Calculated properties

| Crystal | Case | Theory | TS bond length of the new Si-N bond [Å] | TS bond length of the new H-O bond [Å] | Hydrogen-hydrogen distance at the transition state for the bond the reaction forms [Å] | TS bond length of the scissile N-H bond [Å] | TS bond length of the scissile O-H bond [Å] | TS bond length of the scissile Si-H bond [Å] |
|---|---|---|---|---|---|---|---|---|
| α-cristobalite SiO2(101) with a single-silanol surface concentration of 4.9 × 10¹⁴ cm⁻² | reaction O-SiH(NMe2)2* + NH3 → O-Si(NH2)(NMe2)2* + H2 (co-reactant's ligand exchange; following O-H* + SiH(NMe2)3 → O-SiH(NMe2)2* + HNMe2; the grafted Si is bonded to one O of the surface), 1.63 nm² cell | r2SCAN+rVV10 | 1.89 | 1.54 | 0.89 | 1.07 | 1.34 | 1.82 |